Ti16Ga8Ge16Si8H in Pmm2, no spin; r2SCAN; density 6.04 g/cm³; cohesive energy 4.51 eV/atom; states at Fermi level 0.273 per eV per atom